First-principles data

When α-BeCl2 (space group Ibam, no. 72) is calculated with r2SCAN+rVV10, the net magnetic moment μ is 0.0 Bohr magnetons per atom.